Simulation summary

* ordered Pb2HgSe2Te0.5S0.5 (Cm, monoclinic): GGA-PBEsol (remark: without LO-TO splitting) highest optical phonon frequency at Γ 208 cm-1
* Ge5 La1 (Immm, orthorhombic), +0.75% biaxial strain in the (100) plane: GGA-PBEsol (remark: without LO-TO splitting) highest optical phonon frequency at Γ 210 cm-1
* Al1 Ca1 Mg1 Zn1 (F-43m, cubic), at 3 GPa: HSE06 (remark: without LO-TO splitting) highest optical phonon frequency at Γ 276 cm-1
* B1 NbC, +0.75% uniaxial strain along [111]: BEEF-vdW (remark: without LO-TO splitting) highest optical phonon frequency at Γ 509 cm-1 [experiment: unstrained NbC (Fm-3m): zone-centre TO phonon = 17 THz (zone-centre optical mode, TO and LO not distinguished)]